{"formula": "PuPd2Si2", "sg": "I4/mmm", "case": "(110)-plane biaxial strain: +2.4%, cell clamped out of plane", "xc": "DFT (PBEsol)", "remark": "doubtful", "strain energy [meV/atom]": 18.74}
{"formula": "TiNbSi4", "sg": "F222", "case": "-3.6% [010] uniaxial strain, lateral dimensions fixed", "xc": "MACE-MPA-0 (machine-learned potential)", "strain energy [meV/atom]": 19.80, "axial stress under uniaxial loading (tensile positive) [GPa]": -12.50}